DFT results

According to r2SCAN+D3(BJ), HgPbTe2 [No. 160] has a length of lattice vector a of 4.566 Å, a lattice constant c of 25.42 Å, a ρ of 7.196 g/cm³, an average nearest-neighbor distance of 2.890 Å, a min. Hg–1NN distance of 2.742 Å and a maximum first-shell bond length around mercury of 3.049 Å. At the GFN1-xTB (tight binding) level, 4H-SiC (-2.4% biaxial strain in the (0001) plane) shows a direction-averaged hole mass mh (harmonic mean) of 1.040 m₀, a strain energy of 20.80 meV/atom and an average of the two in-plane principal stresses (tension taken as positive) of -12.75 GPa. When unstrained SiC (4H, P63mc) is measured, the hole mass is 1 m_e (300 K).